According to r2SCAN+rVV10, a (0001)-oriented surface of Sb2TeSe2 in R3m, no. 160 has a surface energy of 0.18 J/m2.
According to r2SCAN meta-GGA, the (110) surface of BaAgIn4 in Cmcm has a surface energy of 0.60 J/m2.
According to r2SCAN+rVV10, Rb2CrF8 in Pnma has a formation energy of -2.47 eV/atom.
At the r2SCANh level, Zn16Ti7SiO32 in C2 shows a volume of 10.6 Å³/atom.
At the r2SCAN meta-GGA level, Cu3Ho3Sb4 in I-43d, no. 220 shows a formation energy of -0.82 eV/atom.
At the r2SCAN meta-GGA level, Ir2Fe in Immm, no. 71 shows a volume of 13.6 Å³/atom.
At the r2SCAN meta-GGA level, ScMgNi in Cmcm shows a bulk modulus of 64 GPa.
At the the study of doping limits (r2SCAN+rVV10, against HSE06's band edges) level, InCdPS in R3m, no. 160 shows a n-type doping limit below the conduction-band bottom of -0.37 eV and a p-type doping limit above the valence-band top of 0.45 eV.
According to r2SCAN meta-GGA, Sc6SiS4 in Cmcm, no. 63 has a volume of 18.6 Å³/atom.
According to r2SCAN meta-GGA, Mn3TaHf2 in P4/mmm, no. 123 has a formation energy of -0.03 eV/atom.
According to r2SCANh, Hf7CrSr8N16 in C2/m, no. 12 has a formation energy of -1.44 eV/atom.
At the r2SCAN meta-GGA level, a (105)-oriented surface of Co6Fe in I4/mmm, no. 139 shows a surface energy of 2.67 J/m2.